Calculations on WO₃ [#14] with DFT (r2SCAN) yield a me* along b of 0.41 m₀, a conduction-band effective mass along the bc-plane normal of 0.69 m₀ and an electron effective mass me* along the c direction of 11 m₀.

With DFT (r2SCAN), we obtain for Rb₃Tl₂PuO₆ [#12] a spontaneous magnetization of 0.048 T.

With hybrid DFT (HSE06), we obtain for CrZrTi₂S₆ [#146] a calculated smallest valence-to-conduction band separation at the same k-point of 0.54 eV.

With hybrid DFT (HSE06), we obtain for C₂H₆MnO₆ [#14] a calculated VBM–CBM gap of 5.0 eV.

With DFT (r2SCAN), we obtain for TmRu3B2 [P6/mmm] a Fermi-level DOS projected onto Tm 5d orbitals (per eV per Tm atom) of 0.14, a Fermi-level DOS projected onto Ru 4d orbitals (per eV per Ru atom) of 1.01 and a Fermi-level DOS projected onto B 2p orbitals (per eV per B atom) of 0.13.

Calculations on Rb₃K₅Br₈ [#166] with r2SCAN+rVV10 yield a number of 4p electrons per rubidium atom in filled states of 6.0, a barycentre of the filled part of the Rb 4p band referenced to the valence band edge Ev of -8.68 eV, a number of 3p electrons per potassium atom in filled states of 6.0, a barycentre of the filled part of the K 3p band referenced to the valence band edge Ev of -11.45 eV, a number of 4p electrons per bromine atom in filled states of 5.8 and a barycentre of the filled part of the Br 4p band referenced to the valence band edge Ev of -0.46 eV.

Calculations on NiPtTe₃ [#166] with r2SCAN+rVV10 yield a density of states at the Fermi energy including spin-orbit interaction of 0.38 per eV per atom.

With r2SCAN+rVV10, we obtain for LuBi₃O₄Cl₄ [#38] a formation energy from the elements of -2.0 eV/atom.

Calculations on BaPtCuAl [#160] with DFT (r2SCAN) yield a ρλ product along the least favorable axis of 33.7 ×10⁻¹⁶ Ω m².

With hybrid DFT (HSE06), we obtain for RbAcRhO3 [C2/m] a highest Rh on-site moment magnitude within atom-centered spheres of 0.60 μB and a highest O on-site moment magnitude within atom-centered spheres of 0.25 μB.

Calculations on Heusler Rh₂MnGe [#225] with DFT (r2SCAN) yield a wavelength of the reflectance dip of 400 nm and a reflectance at the dip minimum of 36 %.

Calculations on La6CP2Se3 [C2/m] with r2SCAN+rVV10 yield a number of 5d electrons per lanthanum atom in filled states of 1.9, a number of 4f electrons per lanthanum atom in filled states of 0.2, an EF-referenced center of mass of the occupied La 4f partial DOS of -2.28 eV, a number of 2p electrons per carbon atom in filled states of 3.2, an EF-referenced center of mass of the occupied C 2p partial DOS of -1.33 eV and a number of 3p electrons per phosphorus atom in filled states of 3.8.

Calculations on KTl2CrBr6 [R-3] with r2SCAN+U+rVV10 yield a number of 3p electrons per potassium atom in filled states of 6.0, a barycentre of the filled part of the K 3p band referenced to the valence band edge Ev of -12.49 eV, a number of 6s electrons per thallium atom in filled states of 2.0, a barycentre of the filled part of the Tl 6s band referenced to the valence band edge Ev of -3.51 eV, a number of 6p electrons per thallium atom in filled states of 0.8 and a number of 3d electrons per chromium atom in filled states of 4.5.

Calculations on LaPuH₂I₄ [#187] with r2SCAN+rVV10 yield a formation energy from the elements of -1.4 eV/atom.

Calculations on CePd₂Si₂ [#139] with DFT (r2SCAN) yield a main component Vzz of the EFG tensor at Pd of 1.03 ×10²¹ V/m², an EFG asymmetry parameter η at the Pd site of 0.02, a Pd quadrupolar coupling constant CQ (absolute value) of 16.5 MHz, a Pd NQR frequency ν_NQR (highest line) of 4.94 MHz, a main component Vzz of the EFG tensor at Si of 1.24 ×10²¹ V/m² and an EFG asymmetry parameter η at the Si site of 0.01.

Calculations on NaTlCl2 [R-3m] with r2SCAN+rVV10 yield an energy spacing of the two uppermost valence bands of 1.12 eV.

Calculations on RbCd₄As₂P [#166] with r2SCAN+rVV10 yield a closest Cd–As contact distance of 2.64 Å, a closest Cd–P contact distance of 2.78 Å and a closest Rb–As contact distance of 3.49 Å.

With DFT (r2SCAN), we obtain for FeIr₃ [#65] an average Bader volume per Fe atom of 9.5 Å3 and an average Bader volume per Ir atom of 15.3 Å3.

With DFT (r2SCAN), we obtain for MgZrRh₂ [#123] a wavelength of the reflectance dip of 390 nm and a reflectance at the dip minimum of 44 %.

Calculations on CsCrSnCl6 [P312] with r2SCAN+U+rVV10 yield an in-plane (ab) electron effective mass of 23 m₀ and an electron effective mass me* along the c direction of 22 m₀.

With DFT (r2SCAN), we obtain for Ti₅InGa₃ [#193] a net magnetic moment μ of 0.0 μB/atom.

Calculations on Ag₅Br₅F₂ [#12] with DFT (r2SCAN) yield a main component Vzz of the EFG tensor at F of -3.18 ×10²¹ V/m² and an EFG asymmetry parameter η at the F site of 0.49.

With DFT (r2SCAN), we obtain for SrY₂PtO₆ [#14] an effective mass of electrons of 2.20 m₀.

Calculations on Os₂OCl₈ [#12] with r2SCAN+rVV10 yield a closest Os–O contact distance of 1.82 Å and a closest Os–Cl contact distance of 2.24 Å.